rhombohedral Cr4V3 [R-3]; SG4; density of states within about 0.4 eV of the Fermi level: 0.896 states/eV per atom
rhombohedral ordered Ta0.5Nb0.5S2 [R3m]; SCAN+rVV10; density of states within about 0.2 eV of the Fermi level: 0.601 states/eV per atom
TaPt6Ga [Amm2]; OFR2 (remark: doubtful: it includes the strain energy of another functional's geometry); energy relative to the P4/mmm order: 7.627 meV/atom
Pd3Se4 [C2/m], -0.5% uniaxial strain along [100]; WC; calculated band gap: 0.00 eV
rhombohedral ScKC2O6 [R-3]; DFT-r2SCAN; onset of strong absorption (10 per μm): 5.268 eV; reflectance at 589 nm: 7.078 %; refractive index at 589 nm: 1.725; extinction coefficient at 589 nm: 0.000; refractive index at 193 nm: 1.994; extinction coefficient at 193 nm: 0.949
monoclinic ordered Ge6.5Si0.5C [Cm]; PBEsol+D3(BJ); calculated band gap: 0.00 eV
tetragonal zinc peroxide [I4_1/amd]; DFT (LDA); density of states within about 0.2 eV of the Fermi level: 1.092 states/eV per atom
Rb3NaAu2Sb2 [Pm], on the lattice of K3NaAu2Sb2; DFT-PBEsol; bulk modulus: 28 GPa
wurtzite gallium antimonide [P6_3mc]; AM05; volume: 29.2 Å³ per atom
orthorhombic ordered Be2Hf0.25Zr0.75 [Fmmm]; HISS; density of states within about 0.4 eV of the Fermi level: 0.445 states/eV per atom
monoclinic Al7P6Sb [Cm]; PET-OMat-S (machine-learned potential); volume: 22.0 Å³ per atom
monoclinic sulfur [C2/m]; HSE06+D3(BJ); calculated band gap: 1.34 eV [measured: S (Fddd): band gap 2.6 eV (300 K)]